Calculated properties

HSE predicts that N on O's site next to Na on Zn's site in wurtzite ZnO (P63mc) has a metastable transition level above valence band (+3/+2) of 0.50 eV, a metastable transition level below conduction band (+3/+2) of 2.04 eV, a metastable transition level above valence band (+2/+1) of 1.24 eV, a metastable transition level below conduction band (+2/+1) of 1.29 eV, a metastable transition level above valence band (+1/0) of 0.99 eV and a metastable transition level below conduction band (+1/0) of 1.54 eV.

r²SCAN gives the AlZn$_{2}$AgSe$_{4}$(001) surface (I-42m, No. 121) (outermost layer half a layer of Zn, subsurface 2 Se) an outer atoms move out from slab middle (Zn) of -1.32 Å.

r²SCAN with HSE06 band edges gives Li on Ca's site in Ca3WO6 (P21/c) (site 2a at 0 0 0) (remark: further charges may be stable) a zero phonon line (electron capture at charge 0) of 3.52 eV, a relaxation energy (electron capture at charge 0) of 1.43 eV, a mean phonon energy (electron capture at charge 0) of 49 meV, a lower bound on the Huang Rhys factor (electron capture at charge 0) of 29.4, a classical barrier to nonradiative capture (electron capture at charge 0) of 0.76 eV and an emission peak if radiative (electron capture at charge 0) of 2.09 eV.

r²SCAN+rVV10 with HSE06 band edges predicts that Te$_\text{Sb}$ in trigonal antimony(III) iodide (in equilibrium with the phases into which the crystal would decompose) has a formation energy with Fermi level in mid gap of 1.86 eV.

r²SCAN gives the PbAgPr(10-12) surface (P6$_{3}$mc, No. 186) (outermost layer half a layer of Ag, subsurface Pb and 2 Pr and, on the other side, outermost layer half a layer of Ag, subsurface Pb) a mean surface energy of 0.96 J/m² and a mean tensile surface stress averaged over directions of 0.7 N/m.

r²SCAN gives neutral V$_\text{S}$ in BeZn$_{3}$S$_{4}$ (I-42m, No. 121) (S-rich) a formation energy of 3.83 eV.

r²SCAN with HSE06 band edges predicts that interstitial H in ScTiSbO6 (P-31c) (remark: further charges may be stable) has a transition level above valence band (+1/0) of 3.71 eV and a transition level below conduction band (+1/0) of 0.72 eV.

r²SCAN gives the Al$_{2}$Ba$_{3}$N$_{4}$(100) surface (Pnna, No. 52) (outermost layer 2 Ba, subsurface 2 N and 2 N) (remark: The ionisation energy lies outside the usual range, so it may be wrong) a computed gap at face of 0.18 eV.

r²SCAN gives the (0001) surface of low-temperature phase MnBi (P63/mmc) (ending in half a plane of Bi over Mn) a tensile surface stress averaged over directions of 0.7 N/m.

HSE gives the Ca$_\text{Hf}$–Y$_\text{Hf}$ pair in monoclinic hafnium(IV) oxide (remark: the host may rearrange around Ca_Hf–Y_Hf(0); the host may rearrange around Ca_Hf–Y_Hf(-1)) a transition level above valence band (0/-1) of 0.78 eV and a transition level below conduction band (0/-1) of 4.90 eV.

HSE predicts that the BeHgS$_{2}$(010) surface (Pna2$_{1}$, No. 33) (outermost layer S, subsurface HgBe, from the bulk band edges) has an electron affinity of 3.95 eV.

r²SCAN gives the (0001) surface of YAu2Ga (P63/mmc) (ending in half a plane of Au over Ga) a work function of 4.31 eV.

r²SCAN gives a small hole polaron in barium disilicate (BaSi$_{2}$O$_{5}$) (Pnma, No. 62) a trapping energy of 1.07 eV, a level above valence band of 2.61 eV, a distortion energy of 1.54 eV and a hopping barrier of 0.32 eV.

r²SCAN+rVV10 predicts that the (011) surface of HgC4N3H5Cl2 (P21/m) (ending in Cl (out of HCl2) over Hg, from the bulk band edges) has an ionization potential of 6.69 eV.

r²SCAN with HSE06 band edges predicts that V$_\text{In}$ in In$_{2}$CuPS$_{2}$ (I-4m2, No. 119) (in the growth that favours it most) (remark: further charges may be stable) has a formation energy with Fermi level in mid gap of 3.16 eV.

r²SCAN gives a statistically disordered mixed crystal of Nb$_{0.5}$Ni$_{0.5}$B (Cmcm, No. 63) (remark: The cell didn't keep the structure that is given, since its atoms lie 0.28 Å (rms) from their sites, so its values are those of a distorted form) a volume of 10.0 Å³/atom.